We ran r²SCAN on TiU3Na4N8 (C2) and found that its largest spin moment within a sphere is 0.84 μB.

When Al3Au2AgY2Ca (Amm2) is calculated with r²SCAN, the volume is 21.1 Å³/atom.

We ran HSE06 on Ba3SrPa2N6 (C2/m) and found that its calculated least direct gap is 0.90 eV, its calculated band gap with spin-orbit coupling is 0.74 eV and its calculated least direct gap with spin-orbit coupling is 0.74 eV.

We ran r²SCAN on Os4Ho3Si13 (Pm-3n) and found that its shear modulus is 94.5 GPa, its Young's modulus is 235 GPa, its Poisson ratio is 0.24, its density is 8.01 g/cm³, its hydrostatic bulk modulus is 153 GPa and its universal anisotropy index is 0.00.

When Ga5InPd2 (Immm) is calculated with r²SCAN, the elastic constant (C44) is 39.5 GPa, the elastic constant (C55) is 3.0 GPa and the elastic constant (C66) is 31.3 GPa.

We ran r²SCAN on GaIn2Y6 (P-62m) and found that its mean Bader basin volume (Y) is 21.4 Å³, its mean Bader basin volume (In) is 45.3 Å³ and its mean Bader basin volume (Ga) is 39.2 Å³.

When molybdenum pentafluoride (MoF5) (C2/c) is calculated with HSE06, the sizes of the largest moments within atomic spheres (Mo) is 0.50 μB.

When Fe2CoGe (F-43m) is calculated with r²SCAN, the elastic constant (C11) is 221 GPa, the elastic constant (C12) is 158 GPa and the elastic constant (C44) is 136 GPa.

When CuRh9V2 (P4/mmm) is calculated with r²SCAN, the net moment is 0.00 μB/atom.

When PtBa6S5 (C2/m) is calculated with r²SCAN+rVV10, the energy of formation is -2.15 eV/atom.

When CoBiNaF6 (P-31c) is calculated with r²SCAN+U, the mean Bader charge (Na) is 0.90 e, the mean Bader charge (Bi) is 2.28 e, the mean Bader charge (Co) is 1.55 e and the mean Bader charge (F) is -0.79 e.

When In5Li2 (P4/mbm) is calculated with r²SCAN, the permittivity at 633 nm (ε1) is -32 and the permittivity at 633 nm (ε2) is 15.

When NbCa2Na3S6 (C2/m) is calculated with r²SCAN + SOC, the valence split off energy is 0.10 eV, the valence spin splitting is 0.00 meV, the valence spin splitting coefficient α is 0.00 eV Å, the conduction spin splitting is 0.00 meV and the conduction spin splitting coefficient α is 0.00 eV Å.

We ran r²SCAN on V2YbGdO8 (I-4m2) and found that its electrons per atom (filled shells, Gd 5d) is 1.1, its band centre from the valence band top (filled shells, Gd 5d) is -2.61 eV, its electrons per atom (filled shells, Gd 4f) is 7.1, its band centre from the valence band top (filled shells, Gd 4f) is -1.78 eV, its electrons per atom (filled shells, Yb 5d) is 1.1 and its band centre from the valence band top (filled shells, Yb 5d) is -2.71 eV.

We ran r²SCAN on In3Pt5 (Cmmm) and found that its volume is 16.9 Å³/atom.

We ran r²SCAN + SOC on Ba2LuInSe5 (Cmc21) and found that its valence spin splitting is 0.00 meV, its valence spin splitting coefficient α is 0.16 eV Å, its conduction spin splitting is 0.00 meV and its conduction spin splitting coefficient α is 0.14 eV Å.

When CaCu5-type lanthanum pentanickel (P6/mmm) is calculated with r²SCAN, the states at the Fermi level is 0.70 per eV per atom.

When ZrMgSb2 (P-3m1) is calculated with r²SCAN+rVV10, the permittivity at 633 nm (ε1) is 3.7 and the permittivity at 633 nm (ε2) is 9.3.

We ran r²SCAN on Al5Rh2Hf (I4/mmm) and found that its elastic constant (C11) is 234 GPa, its elastic constant (C12) is 81.6 GPa, its elastic constant (C13) is 96.7 GPa, its elastic constant (C33) is 213 GPa, its elastic constant (C44) is 98.7 GPa and its elastic constant (C66) is 115 GPa.

We ran r²SCAN on ScNiCuAl (F-43m) and found that its mean Bader basin volume (Sc) is 10.0 Å³, its mean Bader basin volume (Ni) is 18.5 Å³, its mean Bader basin volume (Cu) is 17.3 Å³ and its mean Bader basin volume (Al) is 10.6 Å³.

When Zr3CoNiRhAl3 (P-6) is calculated with r²SCAN, the states at the Fermi level per eV per atom of its element (Zr 4d) is 0.57, the states at the Fermi level per eV per atom of its element (Co 3d) is 0.60, the states at the Fermi level per eV per atom of its element (Ni 3d) is 0.38, the states at the Fermi level per eV per atom of its element (Rh 4d) is 0.35 and the states at the Fermi level per eV per atom of its element (Al 3p) is 0.36.

We ran r²SCAN on PtNiVNb (Pmmm) and found that its energy of formation is -0.42 eV/atom.

When CrFe3Zn2O8 (R-3m) is calculated with GW (G₀W₀@r²SCAN), the calculated least direct gap is 2.27 eV, the calculated band gap with spin-orbit coupling is 2.14 eV, the distance between the two spins' valence tops is 0.53 eV, the distance between the two spins' conduction bottoms is 1.55 eV, the quasiparticle weight at valence top is 0.65 and the quasiparticle weight at conduction bottom is 0.66.

We ran r²SCAN on Zr10MnSb5 (I422) and found that its energy of formation is -0.71 eV/atom.

We ran r²SCAN+rVV10 on U3NaRb3Se8 (C2/m) and found that its sizes of spin moments (with spin-orbit coupling, U) is 1.88 μB and its net spin moment (with spin-orbit coupling) is 5.69 μB per formula unit.

When Mg3MnRh3 (R-3m) is calculated with r²SCAN, the mean Bader basin volume (Mg) is 5.9 Å³, the mean Bader basin volume (Mn) is 14.5 Å³ and the mean Bader basin volume (Rh) is 27.5 Å³.

We ran r²SCAN+rVV10 shifted to the HSE06 gap on In4SeS3 (Pmn21) and found that its refractive index at 589 nm (along a) is 3.59, its refractive index at 589 nm (along b) is 3.06 and its refractive index at 589 nm (along c) is 2.75.

When CaLaMg2Ni (P4/mmm) is calculated with r²SCAN, the mean interband ε2 from 800 to 2500 nm is 23.

When SnTiCu2 (P63/mmc) is calculated with r²SCAN, the interband ε2 (0.5 eV) is 37, the interband ε2 (0.75 eV) is 27, the interband ε2 (1 eV) is 25, the interband ε2 (1.25 eV) is 23, the interband ε2 (1.5 eV) is 22 and the interband ε2 (2 eV) is 26.

When Sr2IrPtIn4 (Amm2) is calculated with r²SCAN, the absorption of a small sphere in water (400 to 700 nm) is 19 μm²/μm³ and the absorption of a small sphere in water (700 to 1350 nm) is 6.3 μm²/μm³.

When ZnCd4O5 (R3m) is calculated with r²SCAN, the bulk modulus is 111 GPa.

We ran r²SCAN shifted to the HSE06 gap + SOC on Pb2PdNiSc2Li2 (P-4m2) and found that its calculated onset above band gap is 0.49 eV, its onset of direct absorption at 10 per μm is 1.01 eV, its direct absorption at 589 nm is 52 per μm and its efficiency of an ideal solar cell 0.5 μm thick by direct absorption is 4.8 %.